First-principles data

According to LAK on r2SCAN geometries, an In atom (neighbours O at 2.08, 2.10, 2.12, 2.14 and 2.35 Å; nearest metal Zn at 3.00 Å; 2.36 Å from the defect) at an O vacancy (charge +2; the missing O was bonded to 2 In and 2 Zn; nearest metals In at 2.4 Å, Zn at 2.5 Å, Zn at 2.7 Å, In at 2.8 Å and Zn at 2.9 Å) in amorphous In-Zn oxide (In:Zn = 1:2) (remark: such values missed their lab check, which had only other elements; a learned potential made the glass; includes a lasting rearrangement of the glass) has a quadrupole coupling C_Q of ¹¹⁵In of 145 MHz and a field-gradient asymmetry η of 0.80.
According to LAK ΔSCF on r2SCAN geometries, an added N atom (bonded to 2 W at 1.94 to 2.08 Å and 1 Hf at 2.14 Å; 1.3 Å outside the electrode's outer plane that the polarization points away from) at N on O's site (1.3 Å outside the electrode's outer plane that the polarization points away from) in a stack of orthorhombic Hf0.5Zr0.5O2 sandwiched between W(001) electrodes with 6.0 additional O atoms/nm² (remark: atoms' shifts narrowly missed their lab check; one small model of the interface; the stack has a lower, rebuilt form; the oxide's binding energies are probably too high) has a core-level N 1s binding energy (from the Fermi level, calibrated to one measured line) of 395.92 eV.
According to RPBE + harmonic transition-state theory on rescaled r2SCAN geometries and vibrations, migration of the O interstitial in Ti3SiC2 in P63/mmc (resting configuration: O substituting for C, displaced C atom pushed off its site, maximum-diffusivity direction within the (001) plane, P_H2O = P_H2 = 1 bar, dilute solution assumed, no compound formed) (remark: not checked against measurements; the lowest interstitial has a host atom off its site, which may take a high barrier to reach; reaching this path from the most stable site may cost more) has a log10 of the permeability in atoms/(m s) (100 °C) of 4.7, a log10 of the permeability in atoms/(m s) (400 °C) of 11.7 and a log10 of the permeability in atoms/(m s) (800 °C) of 15.1.
According to r2SCAN, Bi diffusion via vacancies in TaSi2 in P6222 (on the Si sublattice, in a pair with one Si vacancy) has a Bader charge of Bi (at the transition state) of -0.31 e, a magnetic moment of Bi (at the transition state) of 0 μB, a relaxation volume (at the transition state) of 13.3 Å³, a shortest Bi-Si distance (at the transition state) of 2.68 Å and a shortest Bi-Ta distance (at the transition state) of 2.74 Å.
According to ωB97M(2) with measured sublimation enthalpies, the reaction Mo(N(CH3)2)4(g) + 12 HCOOH(g) → Mo(s) + 7 CO2(g) + 10 CO(g) + 12 H2(g) + 3 CH4(g) + 4 NH3(g) (remark: the same calculation in ωB97M-V missed its lab check) has a reaction enthalpy at 298 K of 1.86 eV.
At the harmonic transition-state theory on optB88-vdW//rev-vdW-DF2 level, the reaction Rh(C2H4)2(Cp)* → Rh(cyclo[CCHCHCHCH])(C2H4)2* + H* on Rh(111) precovered with 7.6 CO per nm² (A = 1.57 nm²) (remark: the same calculation in rev-vdW-DF2 missed its lab check on clean surfaces' barriers; any barrier to entering the layer is left out; may be too fast, as any rise to the separated fragments isn't counted) shows a log10 of the reaction probability per collision from the gas (300 °C, if the layer doesn't block it) of 0.0.
At the r2SCAN level, a Ga atom (with a share of the trapped electrons; neighbours O at 1.92, 2.01 and 2.02 Å; nearest metal Zn at 2.70 Å; 1.53 Å from the defect) at an O vacancy holding one H (charge -1; as H on metal; the missing O was bonded to 1 Ga and 2 Zn; nearest metals Ga at 1.5 Å, Zn at 1.5 Å, Zn at 1.9 Å, Zn at 3.1 Å and Zn at 3.2 Å) in gallium zinc oxide (amorphous, 1 Ga per 5 Zn) (remark: not checked against measurements; a learned potential made the glass; it may ionize in a larger cell; metals trap two of the electrons, and in HSE06 such forms are almost never as stable as charge +1; without the cell's charged background, about 0.2 eV higher per unit of positive charge; with the core hole its sign may differ) shows an initial-state Ga 1s binding-energy shift (relative to its element's mean in the defect-free film) of -0.17 eV and an initial-state Ga 1s binding-energy shift (relative to the same atom without the defect) of -0.02 eV.
According to PBEsol on rescaled r2SCAN geometries (VASP), Bi substituting for Si at the (111) coherent twin boundary in Si in Fd-3m (q = 0, including its carrier, as in heavily doped material) (remark: not checked against measurements) has a segregation energy (on the site nearest the fault plane, negative if bound) of -0.052 eV and a segregation energy (on the site near the fault that is lowest in r2SCAN, but not in this method, negative if bound) of -0.045 eV.
At the r2SCAN+rVV10 level, brittle cleavage parallel to the (10-10) crystallographic plane of HfS2 in P-3m1 (1T, fracture plane between atomic planes 1.05 Å apart, S termination on both cleaved faces) (remark: not checked against measurements) shows a rigid work of separation (both faces together, unrelaxed) of 2.34 J/m², a peak traction (in rigid separation) of 16.2 GPa, an opening at the peak traction of 0.53 Å and a rigid work of separation per broken bond of 1.56 eV.
According to DD-RSH-CAM, a Ni-for-Ga substitution (Ni(Ga)) in ordered Ga0.875Al0.125As in F-43m (alloy with ordered site occupancy, 4a crystallographic site with 4 adjacent arsenic atoms, 2.46 Å away on average) (remark: this charge state isn't settled) has a distance from the Ni atom to its nearest neighbour, As (charge -1) of 2.45 Å and a displacement of the Ni atom from the lattice site (charge -1) of 0.08 Å.
At the r2SCAN on HSE06 geometries level, a pair made of an Al-for-Hf substitution and a F-for-O substitution (Al(Hf)–F(O)) in o-HfO2 in Pca21 (charge -1, spin 1/2, on the O site with 3 Hf at a mean 2.10 Å, about C1 symmetry, nucleus: Hf with 7 O at 2.04 to 2.27 Å, 5.94 Å from the atom with the most spin) (remark: hardly checked against measurements for such a metal; this charge is never the stable one; the electron may be partly the host's own; the orbital term is left out, and may be large; the isotropic part lacks core polarization) shows an isotropic ¹⁷⁷Hf hyperfine coupling a of 13.1 MHz and an axial ¹⁷⁷Hf hyperfine coupling b (A∥ = a + 2b) of 0.35 MHz.
According to r2SCAN (VASP), Ti substituting for Al at an intrinsic stacking fault (ISF) on (111) in AlN in F-43m (charge state +1) has a Bader charge of Ti (on the site nearest the fault plane) of 2.0 e, a shortest Ti-N distance (on the site nearest the fault plane) of 1.912 Å, a displacement of Ti off its site (on the site nearest the fault plane) of 0.04 Å, a Bader charge of Ti (far from the fault) of 2.0 e, a shortest Ti-N distance (far from the fault) of 1.918 Å and a displacement of Ti off its site (far from the fault) of 0.01 Å.